W on free-standing pristine 1L 1H-WSe2 under +4% biaxial strain (tensile) was studied in rev-vdW-DF2 on r2SCAN+rVV10 geometries (remark: the same calculation in r2SCAN+rVV10 missed its lab check), where its binding energy (at its deepest site, against the free atom, positive if bound) equals 5.39 eV.
Within RPBE-D3(0) on r2SCAN+rVV10 geometries, one N atom on pristine 2D SiO2 (freestanding hexagonal bilayer) (remark: barely checked against measurements; a lower state that displaces an atom of the sheet isn't counted) is found to have a binding energy (at its deepest site, against the free atom, positive if bound) of 0.13 eV and an energy relative to ½ N2 (at its deepest site) of 4.91 eV.
one O atom on free-standing pristine monolayer 1H-MoS2 was studied in HSE06-D3(BJ) on r2SCAN+rVV10 geometries (remark: barely checked against measurements), where its binding energy (at its deepest site, against the free atom, positive if bound) equals 3.20 eV and its energy relative to ½ O2 (at its deepest site) equals -0.53 eV.
Within RPBE on r2SCAN+rVV10 geometries, one Ir atom on a perfect, vacancy-free 1T-PtS2 ML sheet (freestanding) (remark: the same calculation in r2SCAN+rVV10 missed its lab check) is found to have a binding energy (at its deepest site, against the free atom, positive if bound) of 3.90 eV and an energy relative to the free atom (at the transition state for passing through) of -0.80 eV.
Within RPBE on r2SCAN+rVV10 geometries, one W atom on free-standing monolayer 1T-TiS2 with two S vacancies, one in each face and as close as they can be (remark: the same calculation in r2SCAN+rVV10 missed its lab check; the empty opening is metastable; a lower state that displaces an atom of the sheet isn't counted) is found to have a binding energy (at its deepest site, against the free atom, positive if bound) of 5.44 eV and an energy relative to an adatom on the pristine sheet (at its deepest site) of -0.39 eV.
one Ta adatom on free-standing monolayer 1H-MoS2 with three vacant S columns around one ring was studied in r2SCAN+rVV10 (remark: this method missed its lab check), where its binding energy (at its deepest site, against the free atom, positive if bound) equals 8.22 eV, its energy relative to the free atom (at the transition state for passing through) equals -5.92 eV, its energy relative to bulk Ta (at its deepest site) equals 0.09 eV, its energy relative to bulk Ta (at the transition state for passing through) equals 2.38 eV, its energy relative to an adatom on the pristine sheet (at its deepest site) equals -5.10 eV and its energy relative to an adatom on the pristine sheet (at the transition state for passing through) equals -2.80 eV.
Within r2SCAN+rVV10, one W atom on free-standing monolayer h-BN with a single B vacancy, at 6% biaxial tension (remark: this method missed its lab check) is found to have a binding energy (at its deepest site, against the free atom, positive if bound) of 10.92 eV, an energy relative to the free atom (at the transition state for passing through) of -10.58 eV, an energy relative to bulk W (at its deepest site) of -2.56 eV, an energy relative to bulk W (at the transition state for passing through) of -2.22 eV, an energy relative to an adatom on the pristine sheet (at its deepest site) of -10.44 eV and an energy relative to an adatom on the pristine sheet (at the transition state for passing through) of -10.10 eV.
Within PBEsol on rescaled r2SCAN geometries, the substitutional-interstitial Cl-H pair (Cl on the Cu site) in Cu in Fm-3m, No. 225 (supercell, N_sites = 108) (remark: not checked against measurements) is found to have a binding energy (of the most stable configuration found, positive if they attract) of 0.041 eV.
Within HSE06+rVV10 on r2SCAN+rVV10 geometries, one Y atom on defect-free freestanding single-layer 1H-MoSe2 (remark: the same calculation in r2SCAN+rVV10 missed its lab check) is found to have a binding energy (at its deepest site, against the free atom, positive if bound) of 2.08 eV and an energy relative to the free atom (at the transition state for passing through) of -0.92 eV.
Within RPBE on r2SCAN+rVV10 geometries, a single Mn adatom on freestanding graphene with a divacancy passivated by 4 H atoms, one per edge atom (remark: the same calculation in r2SCAN+rVV10 missed its lab check) is found to have a binding energy (at its deepest site, against the free atom, positive if bound) of 0.10 eV, an energy relative to the free atom (at the transition state for passing through) of 0.39 eV, an energy relative to an adatom on the pristine sheet (at its deepest site) of -0.33 eV and an energy relative to an adatom on the pristine sheet (at the transition state for passing through) of 0.16 eV.
one Mn atom on a free-standing trigonal-prismatic (1H) WSe2 monolayer missing two adjacent Se atoms from its upper face was studied in RPBE on r2SCAN+rVV10 geometries (remark: the same calculation in r2SCAN+rVV10 missed its lab check), where its binding energy (at its deepest site, against the free atom, positive if bound) equals 2.76 eV, its energy relative to the free atom (at the transition state for passing through) equals 0.21 eV, its energy relative to an adatom on the pristine sheet (at its deepest site) equals -2.85 eV and its energy relative to an adatom on the pristine sheet (at the transition state for passing through) equals 0.12 eV.
Within RPBE on r2SCAN+rVV10 geometries, single zinc adatom on a suspended hexagonal SiO2 bilayer without defects (remark: the same calculation in r2SCAN+rVV10 missed its lab check) is found to have a binding energy (at its deepest site, against the free atom, positive if bound) of -0.12 eV and an energy relative to the free atom (at the transition state for passing through) of 1.77 eV.
Within rev-vdW-DF2 on r2SCAN+rVV10 geometries, single Al atom on freestanding 1H-WS2 monolayer with two adjacent S column vacancies (four S atoms missing) (remark: the same calculation in r2SCAN+rVV10 missed its lab check) is found to have a binding energy (at its deepest site, against the free atom, positive if bound) of 2.58 eV, an energy relative to the free atom (at the transition state for passing through) of -1.21 eV, an energy relative to an adatom on the pristine sheet (at its deepest site) of -1.53 eV and an energy relative to an adatom on the pristine sheet (at the transition state for passing through) of -0.17 eV.
one Pt atom on defect-free freestanding single-layer 1H-MoTe2 was studied in rev-vdW-DF2 on r2SCAN+rVV10 geometries (remark: the same calculation in r2SCAN+rVV10 missed its lab check), where its binding energy (at its deepest site, against the free atom, positive if bound) equals 3.90 eV and its energy relative to the free atom (at the transition state for passing through) equals -2.65 eV.
Within PBEsol on rescaled r2SCAN geometries, interstitial C paired with interstitial H in Ir in Fm-3m, No. 225 (supercell, N_sites = 108) (remark: not checked against measurements) is found to have a binding energy (of the most stable configuration found, positive if they attract) of -0.018 eV.
a single Y atom on free-standing graphene with a 3-atom vacancy cluster (trivacancy) was studied in rev-vdW-DF2 on r2SCAN+rVV10 geometries (remark: the same calculation in r2SCAN+rVV10 missed its lab check), where its binding energy (at its deepest site, against the free atom, positive if bound) equals 6.86 eV, its energy relative to the free atom (at the transition state for passing through) equals -6.16 eV, its energy relative to an adatom on the pristine sheet (at its deepest site) equals -5.16 eV and its energy relative to an adatom on the pristine sheet (at the transition state for passing through) equals -4.47 eV.
Within r2SCAN, the Ti-F pair (Ti on Al's site and interstitial F) in CuAl2 in I4/mcm (θ phase structure, 96-site supercell, 3.23 Å apart, sharing no host neighbours, F beside 2 Al) (remark: not checked against measurements; the interaction reaches far, so further shells and periodic images may matter) is found to have a binding energy (positive if they attract) of -0.080 eV.
Within RPBE on r2SCAN+rVV10 geometries, one Mg atom on a perfect, vacancy-free 1T-PtSe2 ML sheet (freestanding) (remark: the same calculation in r2SCAN+rVV10 missed its lab check; may not be converged) is found to have a binding energy (at its deepest site, against the free atom, positive if bound) of 1.33 eV and an energy relative to the free atom (at the transition state for passing through) of 0.68 eV.
Within RPBE on r2SCAN+rVV10 geometries, h-BN monolayer, free-standing, with a 21.8° tilt grain boundary of 5- and 7-membered rings with like-atom B-B bonds, and one V atom (remark: the same calculation in r2SCAN+rVV10 missed its lab check) is found to have a binding energy (at its deepest site, against the free atom, positive if bound) of 0.87 eV, an energy relative to the free atom (at the transition state for passing through) of 0.83 eV, an energy relative to an adatom on the pristine sheet (at its deepest site) of -0.59 eV and an energy relative to an adatom on the pristine sheet (at the transition state for passing through) of 1.11 eV.
Within rev-vdW-DF2 on r2SCAN+rVV10 geometries, single Ag atom on freestanding 1H-WSe2 monolayer with two adjacent Se column vacancies (four Se atoms missing) (remark: the same calculation in r2SCAN+rVV10 missed its lab check) is found to have a binding energy (at its deepest site, against the free atom, positive if bound) of 2.26 eV, an energy relative to the free atom (at the transition state for passing through) of -0.16 eV, an energy relative to an adatom on the pristine sheet (at its deepest site) of -1.68 eV and an energy relative to an adatom on the pristine sheet (at the transition state for passing through) of 0.42 eV.
single Bi atom on freestanding 1H-MoSe2 monolayer with two adjacent Se column vacancies (four Se atoms missing) was studied in r2SCAN+rVV10 (remark: this method missed its lab check), where its binding energy (at its deepest site, against the free atom, positive if bound) equals 2.99 eV, its energy relative to the free atom (at the transition state for passing through) equals -1.05 eV, its energy relative to bulk Bi (at its deepest site) equals -0.44 eV, its energy relative to bulk Bi (at the transition state for passing through) equals 1.50 eV, its energy relative to an adatom on the pristine sheet (at its deepest site) equals -2.66 eV and its energy relative to an adatom on the pristine sheet (at the transition state for passing through) equals -0.72 eV.
Within r2SCAN, the substitutional-interstitial Ti-B pair (Ti on the Al site) in Al in Fm-3m, No. 225 (supercell of 108 sites, pair distance 2.18 Å, 4 shared host neighbours, B with 5 neighbouring Al) (remark: not checked against measurements; the interaction reaches far, so further shells and periodic images may matter) is found to have a binding energy (positive if they attract) of 0.313 eV.
single Pt atom on freestanding monolayer h-BN with one N vacancy was studied in rev-vdW-DF2 on r2SCAN+rVV10 geometries (remark: the same calculation in r2SCAN+rVV10 missed its lab check), where its binding energy (at its deepest site, against the free atom, positive if bound) equals 7.13 eV, its energy relative to the free atom (at the transition state for passing through) equals -3.11 eV, its energy relative to an adatom on the pristine sheet (at its deepest site) equals -5.35 eV and its energy relative to an adatom on the pristine sheet (at the transition state for passing through) equals -1.33 eV.
Within r2SCAN+rVV10, single Na atom on freestanding monolayer h-BN with one N vacancy (remark: this method missed its lab check) is found to have a binding energy (at its deepest site, against the free atom, positive if bound) of 0.98 eV, an energy relative to the free atom (at the transition state for passing through) of 3.67 eV, an energy relative to bulk Na (at its deepest site) of 0.16 eV, an energy relative to bulk Na (at the transition state for passing through) of 4.80 eV, an energy relative to an adatom on the pristine sheet (at its deepest site) of -0.84 eV and an energy relative to an adatom on the pristine sheet (at the transition state for passing through) of 3.81 eV.
single Pt atom on suspended single-layer 1H-NbS2 with one V_S in the top face was studied in rev-vdW-DF2 (remark: the same calculation in r2SCAN+rVV10 missed its lab check), where its binding energy (at its deepest site, against the free atom, positive if bound) equals 5.78 eV, its energy relative to the free atom (at the transition state for passing through) equals -3.52 eV, its energy relative to bulk Pt (at its deepest site) equals 0.13 eV, its energy relative to bulk Pt (at the transition state for passing through) equals 2.39 eV, its energy relative to an adatom on the pristine sheet (at its deepest site) equals -1.51 eV and its energy relative to an adatom on the pristine sheet (at the transition state for passing through) equals 0.75 eV.
one Cs atom on defect-free freestanding single-layer 1H-MoSe2 was studied in RPBE on r2SCAN+rVV10 geometries (remark: the same calculation in r2SCAN+rVV10 missed its lab check), where its binding energy (at its deepest site, against the free atom, positive if bound) equals 1.00 eV and its energy relative to the free atom (at the transition state for passing through) equals 9.83 eV.
Within rev-vdW-DF2 on r2SCAN+rVV10 geometries, Al on free-standing pristine graphene under +6% biaxial strain (tensile) (remark: the same calculation in r2SCAN+rVV10 missed its lab check) is found to have a binding energy (at its deepest site, against the free atom, positive if bound) of 1.59 eV and an energy relative to the free atom (at the transition state for passing through) of 4.56 eV.
single Li atom on free-standing monolayer 1H-MoS2 with one S of the top layer substituted by O was studied in HSE06+rVV10 on r2SCAN+rVV10 geometries (remark: the same calculation in r2SCAN+rVV10 missed its lab check), where its binding energy (at its deepest site, against the free atom, positive if bound) equals 2.37 eV, its energy relative to the free atom (at the transition state for passing through) equals 2.32 eV, its energy relative to an adatom on the pristine sheet (at its deepest site) equals -0.44 eV and its energy relative to an adatom on the pristine sheet (at the transition state for passing through) equals 4.24 eV.
a single Pt adatom on suspended single-layer 1H-MoS2 containing one S vacancy in its upper face, at 6% biaxial tension was studied in HSE06+rVV10 on r2SCAN+rVV10 geometries (remark: the same calculation in r2SCAN+rVV10 missed its lab check), where its binding energy (at its deepest site, against the free atom, positive if bound) equals 5.64 eV and its energy relative to the free atom (at the transition state for passing through) equals -4.60 eV.
Within HSE06+rVV10 on r2SCAN+rVV10 geometries, one Zn atom on free-standing monolayer 1H-WSe2 with one W vacancy (remark: the same calculation in r2SCAN+rVV10 missed its lab check) is found to have a binding energy (at its deepest site, against the free atom, positive if bound) of 3.49 eV and an energy relative to an adatom on the pristine sheet (at its deepest site) of -3.28 eV.
one Na adatom on free-standing monolayer 1H-MoS2 carrying a columnar O double substitution of S was studied in r2SCAN+rVV10 (remark: this method missed its lab check), where its binding energy (at its deepest site, against the free atom, positive if bound) equals 1.93 eV, its energy relative to the free atom (at the transition state for passing through) equals 5.29 eV, its energy relative to bulk Na (at its deepest site) equals -0.79 eV, its energy relative to bulk Na (at the transition state for passing through) equals 6.43 eV, its energy relative to an adatom on the pristine sheet (at its deepest site) equals -0.43 eV and its energy relative to an adatom on the pristine sheet (at the transition state for passing through) equals 6.79 eV.
Within RPBE on r2SCAN+rVV10 geometries, a single Pt adatom on suspended graphene with one C vacancy, biaxially stretched by 6% (remark: the same calculation in r2SCAN+rVV10 missed its lab check) is found to have a binding energy (at its deepest site, against the free atom, positive if bound) of 7.81 eV, an energy relative to the free atom (at the transition state for passing through) of -6.68 eV, an energy relative to an adatom on the pristine sheet (at its deepest site) of -6.29 eV and an energy relative to an adatom on the pristine sheet (at the transition state for passing through) of -5.15 eV.